Calculated properties

At the r²SCAN level, MnGeS2 (#12) (-1% biaxial strain in the (001) plane) shows a computed E_g of 0.55 eV.